First-principles data

With r2SCAN, we obtain for hilgardite-1A (Ca2B5O9Cl·H2O) a powder SHG coefficient of 0.92 pm/V, a max. d_SHG (all polarizations parallel) of 1.25 pm/V and a Miller δ of 0.174 pm/V.